At the BLYP level, KInBa2Br6 [R3] shows an average electron effective mass of 1.17 mₑ. According to HLE16, Cu2SrO2 [I41/amd] has an average electron effective mass of 0.81 mₑ. According to r²SCAN+D3(BJ), ordered Al0.5Ga0.5Te [Cm] (remark: doubtful) has an average electron effective mass of 0.28 mₑ. At the SCAN level, MoPbO4 [I41/a] (at 16 GPa) shows an average electron effective mass of 0.91 mₑ. At the PBEsol level, Cs2ZnClI3 [Immm] (on the lattice of Cs2CdClI3) shows an average electron effective mass of 0.48 mₑ. According to r2SCAN, ZrPb2O2Se2 [I4/mmm] has an average electron effective mass of 0.30 mₑ. According to LDA, TlLaTe2 [R-3m] has an average electron effective mass of 0.62 mₑ. According to rev-vdW-DF2, Ga5InTe3Se3 [Cm] (+1% biaxial strain in the (001) plane, other dimensions held) has an average electron effective mass of 0.14 mₑ. According to AM05, TaRbP2O8 [C2/m] (+1.5% uniaxial strain along [001], other dimensions held) (remark: doubtful) has an average electron effective mass of 1.07 mₑ. According to rVV10, C7H3F2As [P21/m] has an average electron effective mass of 2.62 mₑ. According to SOGGA, RaLi2GeSe4 [I-42m] (-0.8% uniaxial strain along [100]) has an average electron effective mass of 0.38 mₑ. According to HLE17, ZrBaGeO5 [C2/c] has an average electron effective mass of 0.74 mₑ. At the r2SCAN level, Ba9Te2SeC9 [P-62m] shows an average electron effective mass of 1.24 mₑ. According to r2SCAN, Na4MgSi2Se6 [C2] (-3% uniaxial strain along [100]) has an average electron effective mass of 0.74 mₑ. At the rSCAN level, ordered GeSe0.75Te0.25 [Pm] (+1.6% uniaxial strain along [010], other dimensions held) (remark: doubtful) shows an average electron effective mass of 0.28 mₑ. At the PBEsol level, ordered Cd0.6Zn0.4Te [Cm] shows an average electron effective mass of 0.06 mₑ.